vdW-DF2 run on tetragonal SrCu2O2 (I41/amd) finished: a-axis length = 5.697 angstrom, cell length c = 9.979 angstrom; vs experimental value: a = 5.48 Å (single crystal, X-ray diffraction)